Relaxed structures from a DFT study of interstitial H near the interface of pseudomorphic Ge on Si(001)

They can include metastable forms and reference structures, such as a clean host or a free molecule. Learned potentials proposed many of the starting structures, and made any amorphous part.

A periodic cell (Ge120HSi120, net moment 1 μB), relaxed in HSE06:
241
Lattice="12.174 0 0 0 12.174 0 0 0 33.8162" pbc="T T T"
Ge 7.907 0.608 0.699
Ge 11.559 1.825 0.695
Ge 3.036 3.038 0.695
Ge 6.69 4.258 0.695
Ge 10.339 5.476 0.693
Ge 1.822 6.693 0.69
Ge 5.472 7.913 0.696
Ge 9.126 9.134 0.693
Ge 0.6 10.347 0.699
Ge 4.255 11.564 0.698
Ge 12.162 -0.001 2.164
Ge 3.643 1.214 2.164
Ge 7.296 2.433 2.164
Ge 10.94 3.648 2.159
Ge 2.42 4.864 2.154
Ge 6.078 6.084 2.156
Ge 9.736 7.307 2.153
Ge 1.215 8.516 2.155
Ge 4.862 9.738 2.164
Ge 8.514 10.956 2.164
Ge 1.815 0.605 3.622
Ge 5.469 1.825 3.624
Ge 9.121 3.036 3.628
Ge 0.59 4.263 3.615
Ge 4.247 5.47 3.607
Ge 7.908 6.7 3.606
Ge 11.566 7.904 3.612
Ge 3.033 9.13 3.621
Ge 6.688 10.346 3.623
Ge 10.336 11.568 3.627
Ge 6.085 0 5.085
Ge 9.717 1.21 5.103
Ge 1.192 2.437 5.072
Ge 4.861 3.656 5.078
Ge 8.522 4.882 5.068
Ge 12.163 6.083 5.088
Ge 3.639 7.291 5.068
Ge 7.302 8.516 5.078
Ge 10.963 9.731 5.066
Ge 2.424 10.956 5.088
Ge 3.015 3.059 6.523
Ge 6.7 4.272 6.521
Ge 1.818 6.698 6.545
Ge 5.467 7.891 6.523
Ge 9.144 9.121 6.521
Ge 4.254 11.566 6.542
Ge 7.891 0.599 6.578
Ge 11.552 1.822 6.554
Ge 10.338 5.469 6.553
Ge 0.595 10.349 6.55
Ge 3.586 1.224 7.975
Ge 7.265 2.457 8.003
Ge 10.929 3.638 8.022
Ge 2.415 4.87 8.01
Ge 6.077 6.08 8.004
Ge 9.727 7.302 8.006
Ge 1.197 8.519 8.009
Ge 4.825 9.703 7.975
Ge 8.506 10.911 8.003
Ge 12.138 12.165 8.021
Ge 5.381 1.903 9.415
Ge 6.669 10.23 9.416
Ge 1.798 0.606 9.476
Ge 9.101 3.014 9.493
Ge 0.591 4.257 9.477
Ge 4.246 5.489 9.471
Ge 7.907 6.678 9.473
Ge 11.552 7.909 9.475
Ge 3.022 9.134 9.472
Ge 10.309 11.564 9.495
H 7.744 0.555 9.771
Ge 6.417 0.111 10.639
Ge 1.226 2.442 10.941
Ge 8.529 4.861 10.939
Ge 12.173 6.088 10.939
Ge 3.657 7.318 10.935
Ge 10.994 9.752 10.937
Ge 2.511 10.99 10.931
Ge 9.743 1.216 10.985
Ge 4.847 3.676 10.953
Ge 7.311 8.494 10.953
Ge 4.407 11.616 12.344
Ge 11.586 1.836 12.415
Ge 3.041 3.046 12.419
Ge 6.699 4.258 12.4
Ge 10.35 5.479 12.407
Ge 1.832 6.697 12.399
Ge 5.479 7.913 12.418
Ge 9.154 9.144 12.4
Ge 0.666 10.368 12.404
Ge 7.936 0.618 12.497
Ge 3.679 1.201 13.846
Ge 4.882 9.771 13.846
Ge 0.023 0.007 13.867
Ge 7.292 2.456 13.904
Ge 10.966 3.658 13.873
Ge 2.433 4.875 13.872
Ge 6.088 6.081 13.869
Ge 9.744 7.311 13.863
Ge 1.234 8.527 13.862
Ge 8.531 10.936 13.903
Ge 1.848 0.608 15.327
Ge 5.463 1.837 15.347
Ge 9.141 3.052 15.338
Ge 0.612 4.27 15.337
Ge 4.263 5.479 15.332
Ge 7.918 6.696 15.325
Ge 11.575 7.92 15.323
Ge 3.059 9.141 15.321
Ge 6.694 10.332 15.345
Ge 10.371 11.567 15.335
Ge 6.095 0.002 16.794
Ge 9.749 1.22 16.795
Ge 1.23 2.438 16.792
Ge 4.866 3.662 16.808
Ge 8.531 4.877 16.799
Ge 0.007 6.098 16.797
Ge 3.663 7.312 16.791
Ge 7.31 8.512 16.804
Ge 10.972 9.74 16.798
Ge 2.448 10.959 16.795
Si 7.921 0.61 18.198
Si 11.576 1.829 18.197
Si 3.044 3.048 18.208
Si 6.703 4.265 18.201
Si 10.356 5.487 18.203
Si 1.835 6.704 18.198
Si 5.483 7.91 18.206
Si 9.14 9.132 18.199
Si 0.621 10.35 18.202
Si 4.271 11.567 18.202
Si 10.963 3.656 19.55
Si 0.007 0.003 19.551
Si 3.657 1.219 19.553
Si 7.31 2.437 19.55
Si 2.436 4.876 19.554
Si 6.091 6.086 19.557
Si 9.746 7.309 19.555
Si 1.227 8.525 19.555
Si 4.876 9.74 19.554
Si 8.528 10.958 19.55
Si 1.831 0.61 20.91
Si 5.484 1.828 20.908
Si 9.136 3.046 20.907
Si 0.611 4.265 20.91
Si 4.264 5.479 20.911
Si 7.918 6.699 20.91
Si 11.572 7.917 20.91
Si 3.051 9.133 20.912
Si 6.702 10.349 20.909
Si 10.354 11.568 20.907
Si 6.091 0.001 22.264
Si 9.743 1.219 22.263
Si 1.221 2.437 22.265
Si 4.872 3.652 22.266
Si 8.525 4.871 22.264
Si 0.002 6.09 22.267
Si 3.656 7.306 22.267
Si 7.308 8.524 22.266
Si 10.961 9.742 22.265
Si 2.438 10.958 22.267
Si 7.917 0.61 23.619
Si 11.568 1.828 23.62
Si 3.046 3.044 23.621
Si 6.699 4.262 23.62
Si 10.35 5.48 23.622
Si 1.829 6.697 23.622
Si 5.482 7.915 23.622
Si 9.134 9.132 23.621
Si 0.612 10.35 23.622
Si 4.264 11.567 23.621
Si 0.001 0.002 24.977
Si 3.654 1.218 24.977
Si 7.306 2.436 24.976
Si 10.958 3.653 24.977
Si 2.436 4.87 24.977
Si 6.089 6.088 24.977
Si 9.74 7.306 24.977
Si 1.218 8.523 24.978
Si 4.871 9.74 24.977
Si 8.523 10.958 24.976
Si 1.827 0.609 26.333
Si 5.479 1.827 26.332
Si 9.131 3.044 26.332
Si 0.609 4.262 26.332
Si 4.262 5.479 26.333
Si 7.913 6.697 26.333
Si 11.566 7.914 26.333
Si 3.044 9.131 26.332
Si 6.696 10.349 26.332
Si 10.348 11.566 26.332
Si 6.086 0 27.688
Si 9.738 1.218 27.688
Si 1.217 2.435 27.688
Si 4.869 3.652 27.689
Si 8.521 4.87 27.688
Si -0.001 6.087 27.689
Si 3.651 7.305 27.689
Si 7.303 8.522 27.689
Si 10.955 9.739 27.688
Si 2.433 10.957 27.689
Si 7.911 0.609 29.044
Si 11.564 1.826 29.043
Si 3.042 3.043 29.044
Si 6.695 4.261 29.044
Si 10.346 5.478 29.044
Si 1.825 6.696 29.044
Si 5.476 7.914 29.045
Si 9.128 9.131 29.044
Si 0.606 10.347 29.044
Si 4.259 11.565 29.044
Si 12.17 -0.001 30.399
Si 3.649 1.216 30.4
Si 7.301 2.434 30.4
Si 10.953 3.651 30.4
Si 2.432 4.869 30.4
Si 6.084 6.086 30.399
Si 9.735 7.304 30.4
Si 1.214 8.521 30.401
Si 4.866 9.739 30.401
Si 8.518 10.956 30.4
Si 1.822 0.606 31.756
Si 5.474 1.825 31.757
Si 9.127 3.042 31.756
Si 0.605 4.259 31.756
Si 4.258 5.476 31.756
Si 7.908 6.696 31.757
Si 11.56 7.912 31.757
Si 3.039 9.131 31.758
Si 6.691 10.348 31.758
Si 10.344 11.566 31.756
Si 6.082 -0.001 33.111
Si 9.733 1.216 33.11
Si 1.211 2.432 33.107
Si 4.864 3.649 33.109
Si 8.515 4.868 33.106
Si 12.167 6.084 33.107
Si 3.649 7.303 33.106
Si 7.299 8.522 33.109
Si 10.952 9.74 33.106
Si 2.428 10.955 33.111

A periodic cell (Ge240HSi240, charge +1), relaxed in HSE06:
481
Lattice="12.174 12.174 0 -12.174 12.174 0 0 0 33.8162" pbc="T T T"
Ge -0.61 1.824 0.695
Ge -1.826 5.476 0.696
Ge 1.826 6.694 0.695
Ge -6.694 7.907 0.694
Ge 5.479 7.913 0.696
Ge -3.042 9.125 0.694
Ge 9.131 9.13 0.697
Ge 0.614 10.342 0.692
Ge -7.913 11.56 0.694
Ge 4.261 11.563 0.698
Ge -4.259 12.779 0.694
Ge 7.913 12.781 0.697
Ge -0.608 13.998 0.696
Ge -9.13 15.215 0.695
Ge 3.044 15.214 0.697
Ge -5.479 16.433 0.695
Ge 6.696 16.432 0.697
Ge -1.826 17.651 0.696
Ge 1.824 18.86 0.691
Ge 0.608 22.519 0.696
Ge -1.219 3.649 2.161
Ge 2.433 4.867 2.158
Ge -2.434 7.301 2.161
Ge 1.219 8.519 2.162
Ge -7.305 9.733 2.156
Ge 4.87 9.737 2.162
Ge -3.649 10.951 2.156
Ge 8.522 10.955 2.162
Ge 0.01 12.17 2.154
Ge 12.171 12.172 2.159
Ge -8.524 13.386 2.156
Ge 3.653 13.389 2.163
Ge -4.867 14.606 2.157
Ge 7.305 14.606 2.162
Ge -1.215 15.825 2.16
Ge 2.435 17.039 2.161
Ge -6.085 18.26 2.159
Ge 6.087 18.257 2.161
Ge -2.434 19.477 2.161
Ge 1.211 20.684 2.151
Ge -3.043 3.041 3.623
Ge 0.608 4.258 3.619
Ge 4.259 5.482 3.615
Ge -4.26 6.691 3.621
Ge -0.607 7.908 3.62
Ge 3.044 9.129 3.623
Ge -5.475 10.338 3.614
Ge 6.695 10.347 3.622
Ge -1.814 11.552 3.607
Ge 10.347 11.563 3.623
Ge -10.349 12.779 3.617
Ge 1.828 12.781 3.623
Ge -6.694 13.993 3.612
Ge 5.48 13.997 3.622
Ge -3.043 15.216 3.618
Ge 0.609 16.432 3.622
Ge 4.262 17.645 3.621
Ge -4.261 18.87 3.62
Ge -0.61 20.085 3.623
Ge 3.04 21.282 3.604
Ge 1.212 2.431 5.08
Ge -3.653 4.866 5.084
Ge -0.001 6.082 5.083
Ge 3.652 7.302 5.084
Ge -4.869 8.516 5.082
Ge 7.306 8.521 5.083
Ge -1.213 9.734 5.082
Ge -9.758 10.929 5.054
Ge 2.437 10.955 5.085
Ge -6.085 12.166 5.07
Ge 6.088 12.172 5.085
Ge -2.409 13.383 5.059
Ge 9.738 13.389 5.084
Ge 1.22 14.608 5.085
Ge -7.304 15.823 5.066
Ge 4.871 15.821 5.084
Ge -3.646 17.045 5.08
Ge 0.001 18.258 5.083
Ge 3.651 19.47 5.082
Ge -1.22 21.912 5.085
Ge -0.61 1.825 6.548
Ge 3.046 3.051 6.531
Ge -1.826 5.475 6.546
Ge 1.825 6.695 6.545
Ge -6.693 7.899 6.542
Ge 5.477 7.916 6.545
Ge -3.04 9.12 6.542
Ge 9.129 9.131 6.548
Ge 0.61 10.345 6.545
Ge -7.921 11.512 6.5
Ge 4.262 11.566 6.547
Ge -4.23 12.751 6.508
Ge 7.913 12.781 6.548
Ge -0.606 13.998 6.547
Ge 3.046 15.216 6.548
Ge -5.487 16.444 6.529
Ge 6.697 16.428 6.546
Ge -1.825 17.653 6.548
Ge 1.826 18.866 6.546
Ge 0.607 22.518 6.548
Ge -8.584 13.335 7.934
Ge -4.791 14.613 7.942
Ge -1.224 3.649 8.009
Ge 2.415 4.86 8.008
Ge -2.433 7.299 8.01
Ge 1.216 8.521 8.011
Ge -7.307 9.721 8.005
Ge 4.872 9.742 8.012
Ge -3.641 10.946 8.006
Ge 8.522 10.956 8.011
Ge 0.004 12.172 8.009
Ge 12.17 12.173 8.01
Ge 3.654 13.391 8.011
Ge 7.304 14.605 8.011
Ge -1.213 15.828 8.009
Ge 2.436 17.042 8.01
Ge -6.067 18.268 8.008
Ge 6.087 18.251 8.01
Ge -2.43 19.481 8.009
Ge 1.216 20.692 8.008
Ge -6.587 13.671 9.227
Ge 4.235 5.556 9.439
Ge 0.594 4.267 9.478
Ge -4.256 6.677 9.47
Ge -0.611 7.914 9.474
Ge 3.034 9.161 9.471
Ge -5.464 10.302 9.461
Ge 6.696 10.354 9.475
Ge -1.82 11.56 9.471
Ge 10.347 11.563 9.476
Ge -10.353 12.773 9.484
Ge 1.825 12.793 9.473
Ge 5.478 14.001 9.475
Ge -3.031 15.215 9.485
Ge 9.129 15.211 9.475
Ge 0.611 16.439 9.475
Ge 4.261 17.649 9.474
Ge -4.255 18.884 9.478
Ge -0.608 20.088 9.476
Ge 3.042 21.295 9.471
H -7.079 14.89 10.204
Ge 1.207 2.439 10.929
Ge -3.651 4.859 10.94
Ge -0.007 6.093 10.943
Ge -4.861 8.492 10.942
Ge 7.305 8.532 10.942
Ge -1.216 9.739 10.94
Ge -9.746 10.943 10.935
Ge 2.43 10.976 10.944
Ge 6.087 12.178 10.939
Ge -2.421 13.386 10.936
Ge 9.737 13.388 10.938
Ge 1.219 14.616 10.938
Ge 4.869 15.826 10.938
Ge -3.644 17.054 10.928
Ge 0.001 18.264 10.937
Ge 3.652 19.474 10.938
Ge -1.219 21.912 10.938
Ge 3.636 7.352 10.953
Ge -6.062 12.098 10.975
Ge -7.416 16.155 11.186
Ge -0.612 1.824 12.404
Ge -1.831 5.48 12.405
Ge 1.813 6.709 12.408
Ge -6.699 7.912 12.401
Ge 5.481 7.93 12.407
Ge -3.043 9.131 12.401
Ge 9.131 9.136 12.405
Ge 0.606 10.356 12.403
Ge -7.935 11.561 12.405
Ge 4.261 11.574 12.403
Ge -4.241 12.79 12.406
Ge 7.911 12.786 12.404
Ge -0.603 14.005 12.404
Ge 3.044 15.221 12.402
Ge 6.693 16.436 12.402
Ge -1.822 17.655 12.404
Ge 1.826 18.87 12.403
Ge 0.603 22.52 12.405
Ge 2.96 3.051 12.478
Ge -5.414 16.479 12.471
Ge -0.002 0 13.865
Ge -1.221 3.654 13.866
Ge 2.397 4.907 13.911
Ge -6.089 6.088 13.865
Ge 6.092 6.132 13.904
Ge -2.437 7.306 13.867
Ge 1.212 8.535 13.871
Ge -7.305 9.739 13.867
Ge 4.867 9.752 13.871
Ge -3.651 10.955 13.868
Ge 8.521 10.961 13.867
Ge -0.001 12.179 13.867
Ge -8.516 13.387 13.882
Ge 3.651 13.398 13.867
Ge -4.871 14.597 13.884
Ge 7.301 14.611 13.865
Ge -1.217 15.829 13.865
Ge 2.434 17.045 13.865
Ge -2.434 19.483 13.865
Ge 1.218 20.696 13.865
Ge 4.258 5.487 15.339
Ge -4.264 6.698 15.326
Ge -0.614 7.919 15.329
Ge -9.133 9.132 15.328
Ge 3.042 9.137 15.329
Ge -5.48 10.351 15.327
Ge 6.696 10.357 15.329
Ge -1.826 11.57 15.328
Ge 10.346 11.569 15.328
Ge -10.355 12.782 15.331
Ge 1.826 12.787 15.327
Ge -6.698 14.004 15.344
Ge 5.476 14.005 15.328
Ge -3.038 15.222 15.331
Ge 9.126 15.219 15.326
Ge 0.609 16.438 15.327
Ge 4.259 17.655 15.326
Ge -0.608 20.089 15.326
Ge 0.578 4.271 15.356
Ge -4.246 18.893 15.351
Ge 1.215 2.437 16.797
Ge -3.655 4.872 16.791
Ge -0.015 6.103 16.81
Ge 3.649 7.315 16.8
Ge -4.872 8.523 16.792
Ge 7.305 8.541 16.807
Ge -1.221 9.744 16.794
Ge -9.74 10.957 16.795
Ge 2.433 10.962 16.794
Ge -6.086 12.171 16.798
Ge 6.085 12.181 16.794
Ge -2.435 13.394 16.795
Ge 9.738 13.395 16.792
Ge 1.216 14.612 16.792
Ge -7.307 15.834 16.801
Ge 4.867 15.83 16.793
Ge -3.653 17.047 16.796
Ge -0.001 18.263 16.792
Ge 3.651 19.48 16.792
Ge -1.218 21.916 16.791
Si -0.612 1.828 18.199
Si 3.04 3.047 18.201
Si -1.838 5.484 18.206
Si 1.822 6.701 18.202
Si -6.698 7.916 18.196
Si 5.477 7.92 18.203
Si -3.047 9.135 18.197
Si 9.134 9.14 18.205
Si 0.607 10.352 18.198
Si -7.916 11.567 18.2
Si 4.26 11.57 18.198
Si -4.261 12.786 18.2
Si 7.912 12.787 18.198
Si -0.608 14.004 18.198
Si 3.042 15.221 18.197
Si -5.478 16.44 18.201
Si 6.693 16.438 18.196
Si -1.825 17.655 18.198
Si 1.825 18.872 18.196
Si 0.606 22.524 18.198
Si -6.089 6.09 19.548
Si -7.306 9.741 19.55
Si -0.001 12.177 19.55
Si 3.651 13.395 19.549
Si 7.303 14.613 19.549
Si 2.433 17.046 19.548
Si -2.435 19.482 19.55
Si 1.216 20.698 19.549
Si -0.002 0.002 19.55
Si -1.22 3.655 19.551
Si 2.432 4.874 19.552
Si 6.086 6.092 19.552
Si -2.442 7.311 19.555
Si 1.215 8.528 19.552
Si 4.867 9.746 19.552
Si -3.654 10.959 19.551
Si 8.522 10.964 19.553
Si -8.523 13.394 19.551
Si -4.871 14.612 19.551
Si -1.218 15.829 19.55
Si -3.046 3.046 20.907
Si 0.606 4.264 20.908
Si 4.259 5.481 20.908
Si -4.266 6.7 20.91
Si -0.612 7.916 20.908
Si -9.132 9.132 20.907
Si 3.042 9.135 20.909
Si -5.48 10.35 20.907
Si 6.695 10.352 20.908
Si -1.827 11.568 20.907
Si 10.348 11.57 20.91
Si -10.35 12.785 20.907
Si 1.825 12.786 20.907
Si -6.697 14.003 20.908
Si 5.477 14.003 20.906
Si -3.044 15.22 20.907
Si 0.608 16.438 20.907
Si 4.259 17.655 20.906
Si -4.261 18.873 20.908
Si -0.609 20.089 20.907
Si 1.216 2.437 22.263
Si -3.654 4.872 22.263
Si -0.002 6.09 22.264
Si 3.651 7.308 22.264
Si -4.873 8.525 22.265
Si 7.303 8.525 22.263
Si -1.219 9.742 22.264
Si -9.74 10.958 22.263
Si 2.433 10.96 22.264
Si -6.088 12.176 22.264
Si 6.086 12.178 22.264
Si -2.436 13.393 22.263
Si 9.738 13.395 22.265
Si 1.216 14.611 22.263
Si -7.306 15.829 22.264
Si 4.868 15.829 22.262
Si -3.653 17.046 22.263
Si -0.001 18.263 22.263
Si 3.651 19.48 22.263
Si -1.218 21.915 22.263
Si -0.61 1.829 23.62
Si 3.042 3.045 23.619
Si -1.828 5.48 23.619
Si 1.825 6.698 23.619
Si -6.698 7.915 23.62
Si 5.477 7.915 23.619
Si -3.045 9.132 23.62
Si 9.13 9.132 23.62
Si 0.607 10.35 23.62
Si -7.915 11.567 23.619
Si 4.26 11.568 23.619
Si -4.262 12.784 23.619
Si 7.912 12.785 23.62
Si -0.609 14.002 23.619
Si 3.043 15.219 23.619
Si -5.479 16.437 23.619
Si 6.694 16.436 23.619
Si -1.827 17.654 23.619
Si 1.825 18.871 23.619
Si 0.608 22.523 23.619
Si -0.001 0.001 24.975
Si -1.218 3.654 24.976
Si 2.434 4.871 24.975
Si -6.088 6.088 24.975
Si 6.086 6.088 24.975
Si -2.436 7.306 24.976
Si 1.216 8.523 24.975
Si -7.306 9.741 24.976
Si 4.869 9.741 24.975
Si -3.654 10.958 24.976
Si 8.521 10.958 24.975
Si -0.001 12.176 24.976
Si -8.523 13.393 24.975
Si 3.651 13.393 24.975
Si -4.871 14.61 24.975
Si 7.303 14.61 24.975
Si -1.218 15.827 24.975
Si 2.434 17.045 24.975
Si -2.435 19.48 24.975
Si 1.217 20.697 24.975
Si -3.044 3.044 26.331
Si 0.608 4.262 26.332
Si 4.26 5.479 26.331
Si -4.262 6.696 26.331
Si -0.61 7.914 26.331
Si -9.132 9.131 26.332
Si 3.043 9.131 26.331
Si -5.479 10.348 26.332
Si 6.695 10.349 26.331
Si -1.827 11.566 26.331
Si 10.347 11.566 26.331
Si -10.349 12.783 26.331
Si 1.825 12.783 26.331
Si -6.696 14.001 26.331
Si 5.478 14.001 26.331
Si -3.044 15.218 26.331
Si 0.608 16.435 26.331
Si 4.26 17.653 26.331
Si -4.261 18.87 26.331
Si -0.609 20.088 26.331
Si 1.217 2.435 27.687
Si -3.653 4.87 27.688
Si 0 6.087 27.688
Si 3.652 7.305 27.687
Si -4.87 8.522 27.688
Si 7.304 8.522 27.687
Si -1.218 9.739 27.687
Si -9.74 10.957 27.688
Si 2.435 10.957 27.687
Si -6.088 12.174 27.688
Si 6.086 12.175 27.687
Si -2.436 13.391 27.687
Si 9.738 13.392 27.687
Si 1.217 14.609 27.688
Si -7.305 15.827 27.687
Si 4.869 15.826 27.687
Si -3.653 17.044 27.687
Si -0.001 18.261 27.687
Si 3.651 19.479 27.687
Si -1.218 21.913 27.687
Si -0.609 1.826 29.044
Si 3.043 3.043 29.044
Si -1.826 5.478 29.043
Si 1.826 6.695 29.043
Si -6.696 7.912 29.044
Si 5.479 7.912 29.043
Si -3.044 9.13 29.043
Si 9.13 9.13 29.043
Si 0.609 10.347 29.043
Si -7.914 11.565 29.044
Si 4.261 11.565 29.044
Si -4.261 12.782 29.044
Si 7.912 12.782 29.044
Si -0.609 13.999 29.043
Si 3.043 15.217 29.044
Si -5.478 16.434 29.044
Si 6.695 16.434 29.043
Si -1.826 17.652 29.043
Si 1.826 18.869 29.043
Si 0.608 22.522 29.044
Si -0.001 -0.001 30.4
Si -1.218 3.651 30.4
Si 2.434 4.869 30.4
Si -6.087 6.085 30.399
Si 6.087 6.086 30.4
Si -2.435 7.303 30.399
Si 1.218 8.521 30.399
Si -7.305 9.738 30.4
Si 4.871 9.738 30.399
Si -3.652 10.956 30.4
Si 8.521 10.956 30.399
Si 0 12.173 30.399
Si -8.522 13.391 30.4
Si 3.652 13.391 30.4
Si -4.87 14.608 30.4
Si 7.304 14.608 30.4
Si -1.218 15.824 30.398
Si 2.435 17.042 30.399
Si -2.435 19.478 30.399
Si 1.217 20.695 30.399
Si -3.044 3.042 31.757
Si 0.608 4.26 31.757
Si 4.261 5.477 31.756
Si -4.26 6.693 31.756
Si -0.608 7.911 31.756
Si 3.045 9.128 31.755
Si -5.478 10.346 31.756
Si 6.696 10.347 31.757
Si -1.825 11.563 31.757
Si 10.347 11.564 31.757
Si -10.348 12.781 31.757
Si 1.826 12.781 31.757
Si -6.696 13.998 31.756
Si 5.478 13.998 31.758
Si -3.043 15.216 31.757
Si 0.608 16.431 31.755
Si 4.261 17.65 31.756
Si -4.261 18.869 31.757
Si -0.609 20.086 31.756
Si 3.043 21.302 31.756
Si 1.217 2.433 33.108
Si -3.652 4.867 33.109
Si 0 6.085 33.108
Si 3.653 7.303 33.108
Si -4.869 8.518 33.107
Si 7.305 8.521 33.109
Si -1.216 9.737 33.108
Si -9.74 10.954 33.107
Si 2.438 10.954 33.106
Si -6.087 12.172 33.108
Si 6.087 12.172 33.11
Si -2.434 13.39 33.108
Si 9.738 13.39 33.108
Si 1.218 14.607 33.108
Si -7.304 15.824 33.107
Si 4.87 15.824 33.109
Si -3.652 17.042 33.108
Si -0.002 18.257 33.104
Si 3.652 19.475 33.107
Si -1.218 21.912 33.108
